First-principles data

- Al(CH3)2Cl on Al/Ni-terminated NiAl(110) with 7.5 preadsorbed CH3 per nm², slab area 0.94 × 10⁻¹⁴ cm² per cell: rev-vdW-DF2 (remark: an adsorbed state may be short-lived; the layer has a lower arrangement that the search missed) maximum Al-C bond length within the adsorbate 1.96 angstrom, Al–Cl bond distance in the adsorbate 2.15 angstrom